Computed values

compound  space group  method  result
Na3Sr2RuO6  C2/m  r²SCAN  electron DOS mass mde 12 mₑ; effective conduction band density of states (300 K) 9.9e+20 cm⁻³; gap to the next-higher conduction band in the same spin channel 0.00 eV; hole effective mass mh* 7.0 mₑ; hole DOS effective mass 8.9 mₑ; effective valence band density of states (300 K) 6.6e+20 cm⁻³
Mo5Fe3Co2Sr10O30  P-1, #2  r²SCAN+U  electron DOS mass mde 4.4 mₑ; effective conduction band density of states (300 K) 2.3e+20 cm⁻³; gap to the next-higher conduction band in the same spin channel 0.00 eV; hole DOS effective mass 15 mₑ; effective valence band density of states (300 K) 1.5e+21 cm⁻³; valence-band separation Ev1 − Ev2 within the VBM spin channel 0.01 eV
Sr2Hf7O16  R-3  r²SCAN  electron DOS mass mde 6.5 mₑ; effective conduction band density of states (300 K) 4.1e+20 cm⁻³; CB1–CB2 separation 0.11 eV; hole effective mass mh* 4.0 mₑ; hole DOS effective mass 4.2 mₑ; effective valence band density of states (300 K) 2.2e+20 cm⁻³
NpBeBa2S5  Cmc2_1, #36  r²SCAN+rVV10  electron DOS mass mde 11 mₑ; effective conduction band density of states (300 K) 8.9e+20 cm⁻³; gap to the next-higher conduction band in the same spin channel 0.00 eV; hole effective mass mh* 6.5 mₑ; hole DOS effective mass 6.3 mₑ; effective valence band density of states (300 K) 4e+20 cm⁻³
Sn2CeLiBr8  P2/m, #10  r²SCAN+U  electron DOS mass mde 22 mₑ; effective conduction band density of states (300 K) 2.6e+21 cm⁻³; gap to the next-higher conduction band in the same spin channel 0.00 eV; separation between the spin-up and spin-down conduction band minima 0.81 eV; hole DOS effective mass 19 mₑ; effective valence band density of states (300 K) 2.1e+21 cm⁻³
AuYO3  P2_1/m, #11  r²SCAN  electron DOS mass mde 2.0 mₑ; effective conduction band density of states (300 K) 7e+19 cm⁻³; CB1–CB2 separation 1.37 eV; hole effective mass mh* 1.7 mₑ; hole DOS effective mass 2.2 mₑ; effective valence band density of states (300 K) 7.9e+19 cm⁻³
V2CaO5  Cmcm, #63  r²SCAN+U  electron DOS mass mde 19 mₑ; effective conduction band density of states (300 K) 2.1e+21 cm⁻³; gap to the next-higher conduction band in the same spin channel 0.00 eV; hole effective mass mh* 7.5 mₑ; hole DOS effective mass 16 mₑ; effective valence band density of states (300 K) 1.5e+21 cm⁻³
CdSe2O5  C2/c, #15  r²SCAN  electron DOS mass mde 1.9 mₑ; effective conduction band density of states (300 K) 6.7e+19 cm⁻³; CB1–CB2 separation 0.40 eV; hole effective mass mh* 2.6 mₑ; hole DOS effective mass 5.3 mₑ; effective valence band density of states (300 K) 3e+20 cm⁻³
Zn2LiNaH6  C2/c, #15  r²SCAN  electron DOS mass mde 0.53 mₑ; effective conduction band density of states (300 K) 9.5e+18 cm⁻³; CB1–CB2 separation 1.42 eV; hole effective mass mh* 1.6 mₑ; hole DOS effective mass 3.8 mₑ; effective valence band density of states (300 K) 1.8e+20 cm⁻³
CuCoCrO4  P4122  r²SCAN+U  electron DOS mass mde 0.56 mₑ; effective conduction band density of states (300 K) 1.1e+19 cm⁻³; gap to the next-higher conduction band in the same spin channel 0.05 eV; separation between the spin-up and spin-down conduction band minima 2.54 eV; hole effective mass mh* 2.8 mₑ; hole DOS effective mass 2.8 mₑ
CrCu2BaS4  I222, #23  r²SCAN  electron DOS mass mde 16 mₑ; effective conduction band density of states (300 K) 1.6e+21 cm⁻³; gap to the next-higher conduction band in the same spin channel 0.01 eV; hole effective mass mh* 0.90 mₑ; hole DOS effective mass 0.93 mₑ; effective valence band density of states (300 K) 2.3e+19 cm⁻³
Fe2Na2OSe2  I4/mmm, #139  r²SCAN  electron DOS mass mde 3.3 mₑ; effective conduction band density of states (300 K) 1.5e+20 cm⁻³; gap to the next-higher conduction band in the same spin channel 0.50 eV; hole effective mass mh* 5.5 mₑ; hole DOS effective mass 7.4 mₑ; effective valence band density of states (300 K) 5.1e+20 cm⁻³
Ba6RhN2Cl3  C2/m  r²SCAN+rVV10  electron DOS mass mde 3.8 mₑ; effective conduction band density of states (300 K) 1.8e+20 cm⁻³; CB1–CB2 separation 0.31 eV; hole effective mass mh* 2.7 mₑ; hole DOS effective mass 4.5 mₑ; effective valence band density of states (300 K) 2.4e+20 cm⁻³
C6H14CuN4O12  P-1, #2  r²SCAN+rVV10  electron DOS mass mde 14 mₑ; effective conduction band density of states (300 K) 1.3e+21 cm⁻³; gap to the next-higher conduction band in the same spin channel 0.97 eV; separation between the spin-up and spin-down conduction band minima 0.99 eV; hole effective mass mh* 36 mₑ; hole DOS effective mass 16 mₑ
Rb3Cs2Cl5  C2/m, #12  r²SCAN+rVV10  electron DOS mass mde 0.47 mₑ; effective conduction band density of states (300 K) 8e+18 cm⁻³; CB1–CB2 separation 1.04 eV; hole effective mass mh* 6.3 mₑ; hole DOS effective mass 6.3 mₑ; effective valence band density of states (300 K) 3.9e+20 cm⁻³
Zn2AcPN4  I-42m, #121  r²SCAN  electron DOS mass mde 0.28 mₑ; effective conduction band density of states (300 K) 3.6e+18 cm⁻³; CB1–CB2 separation 2.16 eV; hole effective mass mh* 0.82 mₑ; hole DOS effective mass 1.5 mₑ; effective valence band density of states (300 K) 4.6e+19 cm⁻³
NpCu2Tl2S4  C2/m, #12  r²SCAN  electron DOS mass mde 3.3 mₑ; effective conduction band density of states (300 K) 1.5e+20 cm⁻³; gap to the next-higher conduction band in the same spin channel 0.01 eV; separation between the spin-up and spin-down conduction band minima 0.78 eV; hole effective mass mh* 1.2 mₑ; hole DOS effective mass 1.4 mₑ
matlockite-type BaHCl  -  r²SCAN  electron DOS mass mde 0.57 mₑ; effective conduction band density of states (300 K) 1.1e+19 cm⁻³; CB1–CB2 separation 1.10 eV; hole effective mass mh* 1.9 mₑ; hole DOS effective mass 4.2 mₑ; effective valence band density of states (300 K) 2.2e+20 cm⁻³
TlAuPuTe3  Cmcm  r²SCAN+rVV10  electron DOS mass mde 12 mₑ; effective conduction band density of states (300 K) 1e+21 cm⁻³; gap to the next-higher conduction band in the same spin channel 0.00 eV; hole effective mass mh* 1.3 mₑ; hole DOS effective mass 2.6 mₑ; effective valence band density of states (300 K) 1e+20 cm⁻³
LuCmV2O8  I-4m2, #119  r²SCAN  electron DOS mass mde 0.71 mₑ; effective conduction band density of states (300 K) 1.5e+19 cm⁻³; gap to the next-higher conduction band in the same spin channel 0.51 eV; separation between the spin-up and spin-down conduction band minima 0.10 eV; hole effective mass mh* 9.7 mₑ; hole DOS effective mass 11 mₑ
NiGdRbO3  Cmcm, #63  r²SCAN+U  electron DOS mass mde 8.8 mₑ; effective conduction band density of states (300 K) 6.5e+20 cm⁻³; gap to the next-higher conduction band in the same spin channel 0.00 eV; hole effective mass mh* 5.0 mₑ; hole DOS effective mass 9.5 mₑ; effective valence band density of states (300 K) 7.4e+20 cm⁻³
double perovskite OsSm2LiO6  -  r²SCAN  electron DOS mass mde 4.1 mₑ; effective conduction band density of states (300 K) 2.1e+20 cm⁻³; gap to the next-higher conduction band in the same spin channel 0.03 eV; hole effective mass mh* 3.0 mₑ; hole DOS effective mass 3.1 mₑ; effective valence band density of states (300 K) 1.4e+20 cm⁻³
UFr4Se4  I-42m, #121  r²SCAN+rVV10  electron DOS mass mde 15 mₑ; effective conduction band density of states (300 K) 1.4e+21 cm⁻³; gap to the next-higher conduction band in the same spin channel 0.12 eV; separation between the spin-up and spin-down conduction band minima 0.90 eV; hole effective mass mh* 28 mₑ; hole DOS effective mass 15 mₑ
C9H8MgN2O6  Cc, #9  r²SCAN+rVV10  electron DOS mass mde 15 mₑ; effective conduction band density of states (300 K) 1.4e+21 cm⁻³; CB1–CB2 separation 0.00 eV; hole effective mass mh* 6.6 mₑ; hole DOS effective mass 6.9 mₑ; effective valence band density of states (300 K) 4.5e+20 cm⁻³
beta-Sn2P2O7  -  r²SCAN  electron DOS mass mde 0.90 mₑ; effective conduction band density of states (300 K) 2.1e+19 cm⁻³; CB1–CB2 separation 0.56 eV; hole effective mass mh* 8.5 mₑ; hole DOS effective mass 7.3 mₑ; effective valence band density of states (300 K) 5e+20 cm⁻³
CrCaO4  Cmcm, #63  r²SCAN  electron DOS mass mde 6.1 mₑ; effective conduction band density of states (300 K) 3.8e+20 cm⁻³; CB1–CB2 separation 0.00 eV; hole effective mass mh* 2.5 mₑ; hole DOS effective mass 6.1 mₑ; effective valence band density of states (300 K) 3.8e+20 cm⁻³
SnHfEuRaO6  F-43m, #216  r²SCAN  electron DOS mass mde 0.21 mₑ; effective conduction band density of states (300 K) 2.5e+18 cm⁻³; gap to the next-higher conduction band in the same spin channel 0.71 eV; separation between the spin-up and spin-down conduction band minima 0.16 eV; hole effective mass mh* 29 mₑ; hole DOS effective mass 27 mₑ
C13H18O2  P-1, #2  r²SCAN+rVV10  electron DOS mass mde 4.9 mₑ; effective conduction band density of states (300 K) 2.7e+20 cm⁻³; CB1–CB2 separation 0.26 eV; hole effective mass mh* 18 mₑ; hole DOS effective mass 12 mₑ; effective valence band density of states (300 K) 1e+21 cm⁻³
MnPbKBr6  P-31c, #163  r²SCAN+U+rVV10  electron DOS mass mde 0.76 mₑ; effective conduction band density of states (300 K) 1.7e+19 cm⁻³; gap to the next-higher conduction band in the same spin channel 0.00 eV; separation between the spin-up and spin-down conduction band minima 4.10 eV; hole effective mass mh* 10 mₑ; hole DOS effective mass 10 mₑ
C16H8I2N2O2  P2_1/c, #14  r²SCAN+rVV10  electron DOS mass mde 6.4 mₑ; effective conduction band density of states (300 K) 4.1e+20 cm⁻³; CB1–CB2 separation 0.00 eV; hole effective mass mh* 6.6 mₑ; hole DOS effective mass 9.3 mₑ; effective valence band density of states (300 K) 7.1e+20 cm⁻³
CeCdAsO  P4/nmm  r²SCAN  electron DOS mass mde 1.4 mₑ; effective conduction band density of states (300 K) 4.3e+19 cm⁻³; gap to the next-higher conduction band in the same spin channel 0.02 eV; hole effective mass mh* 16 mₑ; hole DOS effective mass 16 mₑ; effective valence band density of states (300 K) 1.6e+21 cm⁻³
C14H13N3O2S  P-1  r²SCAN+rVV10  electron DOS mass mde 9.9 mₑ; effective conduction band density of states (300 K) 7.8e+20 cm⁻³; CB1–CB2 separation 0.08 eV; hole effective mass mh* 11 mₑ; hole DOS effective mass 11 mₑ; effective valence band density of states (300 K) 9.5e+20 cm⁻³